Computed values

r²SCAN run on rhombohedral Rh4PdPt2 (space group R-3m) finished: magnetisation = 0.12 T, spin polarisation at Fermi level = -9 %
r²SCAN run on CaMgIr4 (space group F-43m) finished: magnetisation = 0.10 T, spin polarisation at Fermi level = -3 %